Computed values

Q: What does DFT (r2SCAN) give for a LiLa2YHfTiO9(001) slab [P-1]?
A: The E_surf is 1.2 J/m².

Task: estimate the DFT (r2SCAN) result for a MnIrGa(0001) slab [P6_3/mmc].
Answer: E_surf 1.4 J/m²

Task: estimate the r²SCAN+rVV10 result for a Ti2CrCoAs2(10-1) slab [P2_1/m].
Answer: E_surf 2.0 J/m²

Q: What does DFT (r2SCAN) give for a Zr9CoPd9Pb8Bi(11-21) slab [P31m]?
A: The E_surf is 1.5 J/m².

Task: estimate the DFT (PBEsol) result for the (11-24) surface of TiVGa [P63/mmc].
Answer: E_surf 2.4 J/m²

Q: What does DFT (r2SCAN) give for the (114) surface of Ba4Mn2TaSbO11F [I4mm]?
A: The E_surf is 1.1 J/m².

Task: estimate the DFT (r2SCAN) result for a NiAlSb(331) slab [F-43m] (non-spin-polarized).
Answer: E_surf 0.9 J/m²

Task: estimate the DFT (r2SCAN) result for a CsRb2Ag3Bi2(0001) slab [R-3m].
Answer: E_surf 0.2 J/m²

Task: estimate the DFT (r2SCAN) result for an Y2Fe14Co3(01-12) slab [R-3m].
Answer: E_surf 2.2 J/m²

Q: What does DFT (r2SCAN) give for the (013) surface of TiCrSn4 [F222]?
A: The E_surf is 0.8 J/m².

Task: estimate the DFT (r2SCAN) result for the (001) surface of Lu2Fe3CoSi4 [P4/nmm].
Answer: E_surf 2.0 J/m²

Q: What does DFT (r2SCAN) give for a La2Pd3Pb5(010) slab [Cmc2_1]?
A: The E_surf is 0.6 J/m².

Task: estimate the DFT (r2SCAN) result for the (110) surface of Mn2Be [I4/mcm].
Answer: E_surf 2.3 J/m²

Task: estimate the r²SCAN+rVV10 result for a Rb2SCl4(301) slab [I4/mmm].
Answer: E_surf 0.2 J/m²

Q: What does DFT (r2SCAN) give for a Tl2TiO5(013) slab [Pnma]?
A: The E_surf is 0.9 J/m².

Q: What does DFT (r2SCAN) give for the (112) surface of Ti4Fe16AlSi11 [I4/mmm] (no spin)?
A: The E_surf is 2.7 J/m².

Q: What does DFT (r2SCAN) give for a ScNi5(0001) slab [P6/mmm]?
A: The E_surf is 2.2 J/m².

Task: estimate the DFT (r2SCAN) result for a LiZnCo4Mo2N8(112) slab [P-42m].
Answer: E_surf 1.3 J/m²

Task: estimate the DFT (r2SCAN) result for the (01-13) surface of NbCr2C2 [P-3m1].
Answer: E_surf 1.9 J/m²

Q: What does r²SCAN+rVV10 give for a Re3Se4F(110) slab [C2/m]?
A: The E_surf is 0.3 J/m².

Q: What does r²SCAN+rVV10 give for the (110) surface of NaAlO2 [I-42d]?
A: The E_surf is 1.7 J/m².

Task: estimate the DFT (r2SCAN) result for a Mn2CoAl(111) slab [F-43m].
Answer: E_surf 2.4 J/m²

Q: What does DFT (r2SCAN) give for a NiTh2SnF4(11-20) slab [R3m] (non-spin-polarized)?
A: The E_surf is 1.1 J/m².

Task: estimate the DFT (r2SCAN) result for an Al2VO4(110) slab [P4_122].
Answer: E_surf 1.7 J/m²

Q: What does DFT (r2SCAN) give for a Cd3NiCr8S16(100) slab [Cc] (remark: may be polar)?
A: The E_surf is 0.9 J/m².

Task: estimate the DFT (r2SCAN) result for the (0001) surface of Ta2Co3Ni [R-3m].
Answer: E_surf 2.8 J/m²

Task: estimate the DFT (r2SCAN) result for a BiNbReO6(100) slab [Pc] (remark: may be polar).
Answer: E_surf 1.1 J/m²

Task: estimate the DFT (r2SCAN) result for a Ti3BO(010) slab [Cmcm].
Answer: E_surf 1.6 J/m²

Q: What does DFT (r2SCAN) give for a Mn22GaB6(111) slab [Fm-3m]?
A: The E_surf is 2.0 J/m².

Q: What does r²SCAN+rVV10 give for the (10-10) surface of MgAl2(CN2)4 [R-3m]?
A: The E_surf is 0.7 J/m².

Q: What does DFT (r2SCAN) give for a zircon-type praseodymium orthovanadate(310) slab?
A: The E_surf is 0.7 J/m².

Q: What does DFT (r2SCAN) give for the (010) surface of CaNiGe2O6 [C2/c]?
A: The E_surf is 0.9 J/m².